Task: estimate the r2SCAN ΔSCF result for a complex of a Ti dopant on a Hf site and a F dopant on an O site in monoclinic HfO2 (charge +1, on the O site with 3 Hf at 2.04 to 2.14 Å, atom: Ti with 6 O at 1.89 to 2.27 Å and 1 F at 2.14 Å, part of the defect) (remark: such values missed their lab check, which had only other elements).
Answer: Ti 2p core-level binding energy shift relative to substitutional Ti on the Hf site in charge state 0 0.39 eV, initial-state contribution to the Ti 2p core-level shift relative to substitutional Ti on the Hf site in charge state 0 0.38 eV and final-state contribution to the Ti 2p core-level shift relative to Ti on the Hf site in charge state 0 0.01 eV

Q: What does r2SCAN+rVV10 give for a gain peak (mostly the bend of OH bonded to Al and Si) in the infrared difference spectrum (after less before, reacting groups only, field normal to the surface, 20 cm-1 line width) of the step O-SiMe3* + AlMe2(OiPr) → O-AlMe(OiPr)* + SiMe4 (earlier: SiMe3(NMe2) binds at O-H and loses NMe2 as HNMe2) on α-cristobalite SiO2(101) with a single-silanol density of 4.9 nm⁻² (1.6 nm² surface cell) (remark: such values missed their lab check in r2SCAN+rVV10; the product may have lower forms)?
A: The harmonic normal-mode frequency is 1129 cm-1.

Task: estimate the RPBE result for Mn segregant at the O-terminated Rh(111)/SiO2(0001) coincidence interface (SiO2 as α-quartz) (1 solute per 0.81 nm², 13:4 surface unit cell match, twist angle 13.9°, SiO2 strain -1.5% and -1.5%) (remark: the same calculation in r2SCAN missed its lab check; an idealized interface, with no sites tried inside the SiO2; the fracture surfaces are metastable; the bare oxygen-rich face may have a lower form).
Answer: solute-induced change in the work of separation per solute atom in the Rice-Wang model, solute on the Rh side after fracture (negative = embrittling) 1.11 eV

Task: estimate the HSE06 result for V_O near the orthorhombic HfO2(100)/amorphous Al2O3 interface (at a depth of 3.9 Å in amorphous Al2O3 from interface 2, 3-fold coordinated by Al) (remark: one site in one model; a nearby site is lower; a lower state of another sort isn't counted; includes a wider rearrangement of the stack; not converged with the cell's size; a lower structure may be missing; this method missed its lab check).
Answer: ε(+2/0) − E_VBM (orthorhombic HfO2) 4.10 eV, trap depth ε(+2/0) below the o-HfO2 CBM 1.93 eV, Et − Ev (+2/0), a-Al2O3 3.71 eV and trap level (+2/0) below EC of a-Al2O3 1.73 eV

Task: estimate the ωB97X-D3(BJ) result for the reactant complex of the gas-phase ligand exchange Hf(N(CH3)2)4 + Al(CH3)2Cl → Hf(N(CH3)2)3Cl + Al(N(CH3)2)(CH3)2 (singlet).
Answer: r(Hf–N) of the scissile bond 2.25 Å, Hf–N Mayer BO (bond cleaved in the reaction) 0.58, r(Al–Cl) of the scissile bond 2.16 Å, Al–Cl Mayer BO (bond cleaved in the reaction) 1.00, r(Hf–Cl) for the bond made in the reaction 3.82 Å and Mayer bond order of the Hf–Cl bond formed in the reaction 0.07

Q: What does rev-vdW-DF2 give for a 5-layer stack of BN in Ab Bc Cb Ac Cb stacking (sites lettered from the bottom, anions in capitals) (remark: not checked against measurements; this method probably binds layers somewhat too strongly)?
A: The Eb per interface is 21.26 meV/Å².

Task: estimate the LAK on r2SCAN geometries result for a Ga atom (bonded to 5 O at 1.87 to 2.13 Å) in a-InGaO (In:Ga = 1:5) (undefected host, quenched structure no. 3) (remark: such values missed their lab check; a learned potential made the glass).
Answer: quadrupole interaction constant C_Q of the ⁷¹Ga nucleus -17.7 MHz

Task: estimate the ωB97M-V//r2SCAN+rVV10 result for the ligand transfer F* + AlCl(CH3)2 → Cl* + AlF(CH3)2, which hands Cl to a top Al atom (originally bonded to 2 O and 2 F; already with 1 Cl in place of as many F) on fluorinated α-Al2O3 (0001) surface with an F coverage of 10.2 nm⁻² (1.37 nm² supercell) (remark: not checked against measurements; the starting surface has a lower form).
Answer: E_ads of the reactant prior to reaction (more negative = stronger binding) -1.75 eV and ΔE_rxn (separated reactants → separated products) 1.02 eV

Q: What does HSE06 give for a complex of a vanadium dopant on a Si site and a F dopant on a C site in 4H-SiC (4H polytype, charge +3, spin 1/2, on the quasi-cubic site of C and the quasi-cubic site of Si, about C1 symmetry, nucleus: Si with 4 C at 1.85 to 1.94 Å and 1 V at 2.62 Å, 2.62 Å from the atom with the most spin) (remark: the isotropic part lacks core polarization)?
A: The ²⁹Si Fermi contact term is -33.1 MHz and the anisotropic ²⁹Si hyperfine constant b (A∥ = a + 2b) is -1.15 MHz.

Q: What does r2SCAN on HSE06 geometries give for an Os dopant on a Zr site in monoclinic ZrO2 (space group #14) (charge 0, spin 1, about C1 symmetry, nucleus: Zr with 7 O at 2.06 to 2.33 Å, 3.36 Å from the atom with the most spin) (remark: hardly checked against measurements for such a metal; the isotropic part is numerically unsure by about 3 MHz; the isotropic part lacks core polarization; in a test radical the isotropic part was over 25% off the all-electron value)?
A: The ⁹¹Zr isotropic hyperfine coupling constant is -8.16 MHz.

Task: estimate the HSE06 result for a Pd dopant on a Ga site in GaAs (charge 0, spin 3/2, about Td symmetry, nucleus: As with 4 Ga at 2.45 to 2.46 Å, 6.18 Å from the atom with the most spin, mean of 12 alike) (remark: the ground state is unsure).
Answer: ⁷⁵As NQCC 6.07 MHz, electric field gradient asymmetry parameter 0.01, Voronoi spin population of the atom 0.031 electrons, s-projected spin magnetization within the atom's PAW sphere 0.002 electrons and p-projected spin magnetization within the atom's PAW sphere 0.018 electrons

Task: estimate the DLPNO-CCSD(T)/CBS//B3LYP-D4 plus ωB97M-V/SMD solvation result for the aqueous cleavage of the Si-As bond of SiH2(OH)-AsH2 (a cluster model of arsenic-doped silicon) by acid hydrolysis with H3O⁺ (3 additional explicit water molecules, 1 M etchant, associative mechanism) (remark: this method missed its lab check; probably too high, as the hydronium must stay beside the bond).
Answer: G_rel of the reactant complex (RC) at 25 °C, with the infinitely separated reactants set to zero 34.2 kJ/mol, free energy of transition state TS1 above the separated reactants, transfer of 2 H, 25 °C 93.3 kJ/mol, free energy of INT1 (bond still intact) relative to isolated reactants at 25 °C 68.2 kJ/mol, Gibbs free energy of the second intermediate (adduct) relative to the separated reactants at 25 °C 39.2 kJ/mol and relative Gibbs energy of the post-reaction complex (25 °C, separated reactants as zero) -23.4 kJ/mol

Task: estimate the HSE06 result for Ga on Hf's site next to N on O's site in HfZrO4 (space group Pc) (polar orthorhombic phase, Hf and Zr in alternate (001) planes, charge +3, spin 1/2, on the O site with 1 Hf and 2 Zr at a mean 2.11 Å, about C1 symmetry, nucleus: O with 1 Ga at 1.88 Å, 2 Zr at 2.17 to 2.27 Å and 1 Hf at 2.25 Å, 2.83 Å from the atom with the most spin).
Answer: ¹⁷O isotropic hyperfine coupling constant -2.45 MHz, A_dip(¹⁷O) (A∥ = A_iso + 2A_dip) -2.15 MHz, ¹⁷O NQCC -2.22 MHz, electric field gradient asymmetry parameter 0.50, Voronoi spin population of the atom 0.011 electrons and p-projected spin magnetization within the atom's PAW sphere 0.009 electrons

Task: estimate the rev-vdW-DF2 result for SiCl4 adsorbed on Si-terminated Mo3Si(110) precovered with 3.7 PF3 per nm² (1.35 nm² cell) (remark: this method missed its lab check on clean surfaces).
Answer: adsorption energy E_ads (negative = bound) -0.51 eV and adsorption energy difference from the bare surface (positive if weaker) -0.07 eV

Task: estimate the r2SCAN+rVV10 result for the etch step (*Si)3SiBr + Br(g) → (*Si)2SiBr2 + *Si• (Br• breaking the Si-Si back bond) on Si(111) with a full layer of Br, one on each top Si atom (1.15 nm² supercell) (remark: not checked against measurements; the product isn't quite the equation's; without the halogen atom's spin-orbit coupling).
Answer: ΔE (separated reactants → product, best site) 1.42 eV

Q: What does LAK on r2SCAN geometries give for an In atom (bonded to 6 O at 2.08 to 2.35 Å) in amorphous indium gallium zinc oxide with an atomic ratio of In:Ga:Zn = 3:2:1 (undefected host, quenched structure no. 3) (remark: such values missed their lab check, which had only other elements; a learned potential made the glass)?
A: The QCC C_Q for In-115 is -237 MHz.

Task: estimate the PBEsol on HSE06 geometries result for a complex of a Sc dopant on an Al site and a S dopant on a N site in AlN (charge 0, spin 1/2, about Cs symmetry, nucleus: Al with 3 N at 1.85 to 1.87 Å and 1 S at 2.19 Å, 3.71 Å from the atom with the most spin, mean of 2 alike).
Answer: ²⁷Al nuclear quadrupole coupling constant (NQCC) 10.1 MHz and Voronoi spin population of the atom 0.011 electrons

Q: What does optB86b-vdW on r2SCAN geometries give for a Zr dopant on a Ru site in RuTi (space group #221) (remark: not checked against measurements; may not be converged with the cell's size)?
A: The dissolution energy of Zr with elemental bulk Zr and Ru as reference states is 2.55 eV.

Q: What does r2SCAN give for the 48 Zn atoms in amorphous In-Zn oxide (In:Zn = 1:2) (defect-free, quenched sample 7) (remark: not checked against measurements; a learned potential made the glass)?
A: The rms deviation of per-atom initial-state Zn 1s shifts from their mean is 0.24 eV, the min. Zn 1s ΔEB (initial state, vs. mean) is -0.50 eV and the ΔBE_max(Zn 1s) (initial-state approximation, referenced to the site average) is 0.77 eV.

Task: estimate the r2SCAN result for a Ga atom (neighbours O at 1.80, 1.82, 1.84 and 1.94 Å; nearest metal In at 3.01 Å; 2.23 Å from the defect) at an O vacancy (charge +2; the missing O was bonded to 3 In and 1 Ga; nearest metals Ga at 2.2 Å, In at 2.3 Å, In at 2.8 Å and Ga at 3.9 Å) in amorphous indium gallium zinc oxide with an atomic ratio of In:Ga:Zn = 10:1:1 (remark: not checked against measurements; a learned potential made the glass; includes a lasting rearrangement of the glass; without the cell's charged background, about 0.2 eV higher per unit of positive charge; with the core hole its sign may differ).
Answer: initial-state ΔBE(Ga 1s) vs. the Ga mean in the defect-free film 0.36 eV and ΔEB(Ga 1s, initial state) with respect to the same site in the defect-free cell 0.33 eV

Q: What does r2SCAN ΔSCF give for a Ga atom (with a share of the trapped electrons; neighbours O at 1.87, 1.87 and 1.94 Å; nearest metal Ga at 2.39 Å; 1.63 Å from the defect) at an O vacancy with one H 2.2 Å away (charge -1; as H on metal; the missing O was bonded to 2 Ga and 1 Zn; the metals nearest to the vacant site are Ga at 1.6 Å, Ga at 1.7 Å, Zn at 2.4 Å, Ga at 3.0 Å and Ga at 3.1 Å) in a-GaZnO (Ga:Zn = 5:1) (remark: not checked against measurements; a learned potential made the glass; metals trap two of the electrons; without the cell's charged background, about 0.2 eV higher per unit of positive charge)?
A: The core-electron binding energy shift ΔCEBE of Ga 2p from the Ga mean in the defect-free film is -0.29 eV.

Task: estimate the r2SCAN result for a hydroxyl's H at interstitial H (charge +1) in InGaZnO4 quenched into the amorphous state at 3 K ps⁻¹ (remark: such values missed their lab check, which had only other elements; a learned potential made the glass; some sites include a lasting rearrangement of the glass).
Answer: magnitude of the ²H NQCC C_Q, 4-site average for O–H groups bound through O to 1 In and 1 Ga 0.218 MHz

Task: estimate the r2SCAN+rVV10 result for the band of the symmetric N-C stretch of CH3 bonded to N (one mode per cell) at the reacting site before the step NMe2* + H* → HNMe2 (earlier: HNMe2 dissociates at a bond to H) on adsorbate-free Rh(111) (1.0 nm² surface cell).
Answer: mean bond distance of the stretching bonds 1.466 Å and interatomic force constant along the bond axis, from the Cartesian Hessian 17.9 eV/Å²

Task: estimate the r2SCAN result for an N dangling bond (backed by two Si and one Ga) with Se in place of the N near the interface of Si3N4 on the polar faces of Al0.25Ga0.75N (1.3 Å into the amorphous Si3N4 from interface 1, the metal face, (0001), of Al0.25Ga0.75N against Si3N4) (remark: one site in one model; not checked against measurements).
Answer: passivation reaction energy (negative if exothermic) exchanging atoms with trigonal Se and N2 molecules (Fermi level at mid-gap of Al0.25Ga0.75N) 0.55 eV